Compound, Symmetry, Functional, Result
Fe₂Co₃Al, "Cmmm, #65", r2SCAN, interband contribution to ε2 at 0.5 eV 19; interband contribution to ε2 at 0.75 eV 14; interband contribution to ε2 at 1 eV 13; interband contribution to ε2 at 1.25 eV 17; interband contribution to ε2 at 1.5 eV 25; interband contribution to ε2 at 2 eV 22
NaSrMnBr₅, "C2/c, #15", r²SCAN+U+rVV10, me* (10° from [001]) 0.45 m_e; electron mass transverse to that direction 0.40 m_e